Compound; Symmetry; Functional; Polycrystalline shear modulus in the Voigt-Reuss-Hill approximation [GPa]; Hill-averaged Young's modulus [GPa]; c11 [GPa]; c12 [GPa]; c13 [GPa]; c33 [GPa]
Li2RbPSe4; #121; PET-OMat-S (machine-learned potential); 11.61; 29.77; 41.09; 23.73; 14.11; 27.49